## low-density amorphous InGaZnO4 (4.75 g/cm³) with one O atom replaced by Cl, charge +1, as a chloride ion, with Cl bonded to Ga at 2.28 Å, In at 2.55 Å, Zn at 2.72 Å
r²SCAN results
remark: a learned potential made the glass
highest harmonic frequency from a partial Hessian of the defect atoms only: 276 cm-1
Bader charge q_Bader of that Cl: -0.59 e